Calculated properties

Sr<sub>2</sub>TiO<sub>3</sub>F<sub>2</sub> (P4/nmm), substitutional La on the Sr site (La<sub>Sr</sub>), 2c site (0.25, 0.25, 0.4), most favorable growth conditions for this defect by r2SCAN with HSE06 band edges (remark: further charges may be stable) → energy of formation for net charge +1 with the electron chemical potential at the VBM -2.61 eV
spinel Sn<sub>3</sub>N<sub>4</sub>, substitutional Fe on the Sn site (Fe<sub>Sn</sub>), position 16d, fractional coordinates 0.5, 0.5, 0.5, host decomposition products as chemical reservoirs by r2SCAN with HSE06 band edges (remark: further charges may be stable) → energy of formation for net charge +1 with the electron chemical potential at the VBM 0.49 eV, energy of formation for net charge 0 with the electron chemical potential at the VBM 1.35 eV, energy of formation for net charge -1 with the electron chemical potential at the VBM 3.24 eV
Ba<sub>3</sub>SnP<sub>3</sub> (P2<sub>1</sub>/c), substitutional As on the P site (As<sub>P</sub>), crystallographic site 4e at (0.34, 0.03, 0.08), synthesis conditions most favoring the defect by r2SCAN+rVV10 with HSE06 band edges → energy of formation for net charge 0 with the electron chemical potential at the VBM 0.07 eV, energy of formation for net charge -1 with the electron chemical potential at the VBM 1.51 eV, energy of formation for net charge -2 with the electron chemical potential at the VBM 2.89 eV
ZnCN<sub>2</sub> (I-42d), substitutional Al on the Zn site (Al<sub>Zn</sub>), reservoirs: phases into which the host would decompose by r2SCAN with HSE06 band edges (remark: further charges may be stable) → energy of formation for net charge +1 with the electron chemical potential at the VBM -1.28 eV, energy of formation for net charge 0 with the electron chemical potential at the VBM 2.26 eV, energy of formation for net charge -1 with the electron chemical potential at the VBM 6.03 eV, energy of formation for net charge -2 with the electron chemical potential at the VBM 10.96 eV, energy of formation for net charge -3 with the electron chemical potential at the VBM 15.73 eV